When Ag3AsS4 in I-42m is calculated with HSE06, the calculated largest gap near EF is 1.633 eV and the calculated HOMO-LUMO energy gap ΔEHL is 1.633 eV.